Calculated properties

When an ordered monolayer of the phosphonic acid C12H24F3O3P (R-PO(OH)2 → RPO3H* + H*, R = 12,12,12-trifluorododecyl, H* on a surface anion) on clean Cu2O(111) surface (2.15 molecules/nm², 2 per cell) is calculated with BEEF-vdW on rev-vdW-DF2 geometries (remark: this kind of calculation missed its lab check; such changes were mostly too negative; a non-stoichiometric surface may be more stable; a proton has passed between the heads, so the equation gives their average form; includes a rearrangement of the surface), the WF shift vs. uncoated substrate (flat-band vacuum-level step) is -0.10 eV.
We ran DFT-HSE06 on an iron interstitial defect (Fe_{i}) in InN (remark: this charge state isn't settled) and found that its nearest-neighbour Fe–N distance, charge state +2 is 1.96 angstrom.